{"compound": "C14H14MnN10", "space_group": "P21/c", "method": "r2SCAN+rVV10", "modulus of rigidity [GPa]": 7.2, "E-modulus [GPa]": 19.2, "Poisson's ratio ν": 0.33, "mass density [g/cm3]": 1.60, "B [GPa]": 14.8, "AU": 9.0}
{"compound": "ZrTi2Ge", "space_group": "Cmcm, no. 63", "method": "DFT (r2SCAN)", "modulus of rigidity [GPa]": 72.7, "E-modulus [GPa]": 183, "Poisson's ratio ν": 0.26, "mass density [g/cm3]": 5.97, "B [GPa]": 126, "AU": 0.92}
{"compound": "Sc5Co4Sn", "space_group": "P4/mmm, no. 123", "method": "DFT (r2SCAN)", "modulus of rigidity [GPa]": 56.5, "E-modulus [GPa]": 141, "Poisson's ratio ν": 0.25, "mass density [g/cm3]": 5.66, "B [GPa]": 92.1, "AU": 0.10}
{"compound": "Y2MnPt3Al4", "space_group": "P-4m2, no. 115", "method": "DFT (r2SCAN)", "modulus of rigidity [GPa]": 36.8, "E-modulus [GPa]": 100, "Poisson's ratio ν": 0.36, "mass density [g/cm3]": 8.38, "B [GPa]": 121, "AU": 0.97}
{"compound": "Pd9PtAu2", "space_group": "P4/mmm", "method": "DFT (r2SCAN)", "modulus of rigidity [GPa]": 49.9, "E-modulus [GPa]": 137, "Poisson's ratio ν": 0.38, "mass density [g/cm3]": 13.9, "B [GPa]": 184, "AU": 0.92}
{"compound": "Ti3Nb2Mo2", "space_group": "C2/m, no. 12", "method": "DFT (r2SCAN)", "modulus of rigidity [GPa]": 36.0, "E-modulus [GPa]": 101, "Poisson's ratio ν": 0.40, "mass density [g/cm3]": 7.40, "B [GPa]": 162, "AU": 4.7}
{"compound": "tsumoite (bismuth monotelluride)", "measured": "density 8.16 g/cm³ (tsumoite, natural mineral, directly measured)", "method": "r2SCAN+rVV10", "modulus of rigidity [GPa]": 19.3, "E-modulus [GPa]": 48.3, "Poisson's ratio ν": 0.25, "mass density [g/cm3]": 8.00, "B [GPa]": 30.4, "AU": 2.1}
{"compound": "Au2SnF8", "space_group": "P-1, no. 2", "method": "r2SCAN+rVV10", "modulus of rigidity [GPa]": 14.8, "E-modulus [GPa]": 38.8, "Poisson's ratio ν": 0.31, "mass density [g/cm3]": 7.05, "B [GPa]": 33.2, "AU": 3.1}
{"compound": "ScRh2PtB", "space_group": "P4/mmm, no. 123", "method": "DFT (r2SCAN)", "modulus of rigidity [GPa]": 90.4, "E-modulus [GPa]": 238, "Poisson's ratio ν": 0.31, "mass density [g/cm3]": 10.8, "B [GPa]": 214, "AU": 0.64}
{"compound": "Au3ScO6", "space_group": "P-1, no. 2", "method": "DFT (r2SCAN)", "modulus of rigidity [GPa]": 39.3, "E-modulus [GPa]": 106, "Poisson's ratio ν": 0.35, "mass density [g/cm3]": 9.01, "B [GPa]": 88.5, "AU": 9.2}
{"compound": "SrRuIrSi2", "space_group": "I-4m2, no. 119", "method": "DFT (r2SCAN)", "modulus of rigidity [GPa]": 79.2, "E-modulus [GPa]": 187, "Poisson's ratio ν": 0.18, "mass density [g/cm3]": 8.03, "B [GPa]": 87.2, "AU": 0.89}
{"compound": "Ru2NbSi", "space_group": "P4/mmm, no. 123", "method": "DFT (r2SCAN)", "modulus of rigidity [GPa]": 107, "E-modulus [GPa]": 283, "Poisson's ratio ν": 0.32, "mass density [g/cm3]": 9.59, "B [GPa]": 267, "AU": 0.08}
{"compound": "Ni3AgSi6", "space_group": "R-3m, no. 166", "method": "DFT (r2SCAN)", "modulus of rigidity [GPa]": 68.9, "E-modulus [GPa]": 179, "Poisson's ratio ν": 0.30, "mass density [g/cm3]": 5.44, "B [GPa]": 147, "AU": 0.71}
{"compound": "TaW7", "space_group": "P4/mmm, no. 123", "method": "DFT (r2SCAN)", "modulus of rigidity [GPa]": 146, "E-modulus [GPa]": 377, "Poisson's ratio ν": 0.29, "mass density [g/cm3]": 18.9, "B [GPa]": 305, "AU": 0.05}
{"compound": "Zr3IrN", "space_group": "Cmcm", "method": "DFT (r2SCAN)", "modulus of rigidity [GPa]": 82.5, "E-modulus [GPa]": 215, "Poisson's ratio ν": 0.30, "mass density [g/cm3]": 9.41, "B [GPa]": 184, "AU": 0.43}
{"compound": "V5Ga", "space_group": "Cmmm", "method": "DFT (r2SCAN)", "modulus of rigidity [GPa]": 73.3, "E-modulus [GPa]": 188, "Poisson's ratio ν": 0.28, "mass density [g/cm3]": 6.55, "B [GPa]": 145, "AU": 0.22}
{"compound": "Nd(OH)3 (neodymium trihydroxide)", "space_group": "P6_3/m, no. 176", "measured": "density 4920 kg/m³ (hexagonal)", "method": "DFT (r2SCAN)", "modulus of rigidity [GPa]": 26.6, "E-modulus [GPa]": 71.0, "Poisson's ratio ν": 0.34, "mass density [g/cm3]": 4.84, "B [GPa]": 70.6, "AU": 0.73}
{"compound": "La3Bi2Te", "space_group": "Immm, no. 71", "method": "r2SCAN+rVV10", "modulus of rigidity [GPa]": 30.7, "E-modulus [GPa]": 77.9, "Poisson's ratio ν": 0.27, "mass density [g/cm3]": 7.51, "B [GPa]": 55.7, "AU": 2.1}
{"compound": "CaMg3Al8", "space_group": "P3m1, no. 156", "method": "DFT (r2SCAN)", "modulus of rigidity [GPa]": 30.2, "E-modulus [GPa]": 78.5, "Poisson's ratio ν": 0.30, "mass density [g/cm3]": 2.38, "B [GPa]": 65.8, "AU": 0.03}
{"compound": "CsCuAlF6", "space_group": "Pnma, no. 62", "method": "DFT (r2SCAN)", "modulus of rigidity [GPa]": 15.1, "E-modulus [GPa]": 41.2, "Poisson's ratio ν": 0.37, "mass density [g/cm3]": 4.41, "B [GPa]": 49.9, "AU": 14}
{"compound": "RhSnSbO6", "space_group": "P42nm", "method": "DFT (r2SCAN)", "modulus of rigidity [GPa]": 99.0, "E-modulus [GPa]": 259, "Poisson's ratio ν": 0.31, "mass density [g/cm3]": 7.07, "B [GPa]": 219, "AU": 2.5}
{"compound": "Mg2Zn2Ga", "space_group": "Immm, no. 71", "method": "DFT (r2SCAN)", "modulus of rigidity [GPa]": 31.8, "E-modulus [GPa]": 81.7, "Poisson's ratio ν": 0.28, "mass density [g/cm3]": 4.62, "B [GPa]": 61.6, "AU": 1.6}
{"compound": "green phase Y-211", "measured": "Young's modulus 213 GPa, density 6.197 g/cm³ (orthorhombic)", "method": "DFT (r2SCAN)", "modulus of rigidity [GPa]": 70.9, "E-modulus [GPa]": 180, "Poisson's ratio ν": 0.27, "mass density [g/cm3]": 6.19, "B [GPa]": 131, "AU": 0.38}
{"compound": "Ba3Te2S", "space_group": "P-3m1", "method": "r2SCAN+rVV10", "modulus of rigidity [GPa]": 20.6, "E-modulus [GPa]": 52.0, "Poisson's ratio ν": 0.26, "mass density [g/cm3]": 4.92, "B [GPa]": 36.2, "AU": 1.3}
{"compound": "Au4BiSb3", "space_group": "Pm-3m", "method": "DFT (r2SCAN)", "modulus of rigidity [GPa]": 20.5, "E-modulus [GPa]": 57.3, "Poisson's ratio ν": 0.39, "mass density [g/cm3]": 11.9, "B [GPa]": 90.0, "AU": 8.3}
{"compound": "MnFe3Ga", "space_group": "P2_1/m, no. 11", "method": "DFT (r2SCAN)", "modulus of rigidity [GPa]": 56.8, "E-modulus [GPa]": 149, "Poisson's ratio ν": 0.31, "mass density [g/cm3]": 7.69, "B [GPa]": 132, "AU": 4.8}
{"compound": "CaMn2Ge2", "space_group": "I4/mmm, no. 139", "method": "DFT (r2SCAN)", "modulus of rigidity [GPa]": 48.0, "E-modulus [GPa]": 116, "Poisson's ratio ν": 0.21, "mass density [g/cm3]": 5.19, "B [GPa]": 66.5, "AU": 0.20}
{"compound": "Ti2NbC", "space_group": "C2/m, no. 12", "method": "DFT (r2SCAN)", "modulus of rigidity [GPa]": 56.6, "E-modulus [GPa]": 152, "Poisson's ratio ν": 0.34, "mass density [g/cm3]": 5.83, "B [GPa]": 156, "AU": 3.9}
{"compound": "NiTa2O6 (nickel tantalate)", "space_group": "Pbcn, no. 60", "method": "r2SCAN+U", "modulus of rigidity [GPa]": 83.7, "E-modulus [GPa]": 216, "Poisson's ratio ν": 0.29, "mass density [g/cm3]": 8.50, "B [GPa]": 172, "AU": 0.19}
{"compound": "Sr6Rh2Pt", "space_group": "P-31m, no. 162", "method": "DFT (r2SCAN)", "modulus of rigidity [GPa]": 11.8, "E-modulus [GPa]": 31.3, "Poisson's ratio ν": 0.33, "mass density [g/cm3]": 4.73, "B [GPa]": 30.3, "AU": 0.41}
{"compound": "NaCuC2", "space_group": "P4/mmm, no. 123", "method": "DFT (r2SCAN)", "modulus of rigidity [GPa]": 23.2, "E-modulus [GPa]": 59.9, "Poisson's ratio ν": 0.29, "mass density [g/cm3]": 2.69, "B [GPa]": 28.8, "AU": 25}
{"compound": "PrTi2Al20", "space_group": "Fd-3m, no. 227", "method": "DFT (r2SCAN)", "modulus of rigidity [GPa]": 63.9, "E-modulus [GPa]": 156, "Poisson's ratio ν": 0.22, "mass density [g/cm3]": 3.29, "B [GPa]": 93.4, "AU": 0.10}